With LC-ωPBE, we obtain for regular Si-O bonding site near the all-amorphous interface of Y$_{2}$O$_{3}$ on SiO$_{2}$ (0.7 Å into the amorphous SiO2 from interface 1, total charge 0, reaction: among the atoms of Si-O + a free H atom, a step that breaks Y-O, Y-O and Si-O and forms Y-O, Y-O, Y-O and O-H) (remark: one path at one site in one model; an end point may not be fully relaxed; may include a change elsewhere in the stack; not checked against measurements) an IS energy w.r.t. neutral site + H atom at infinite separation of 0.29 eV and a FS energy w.r.t. neutral site + H atom at infinite separation of -0.26 eV.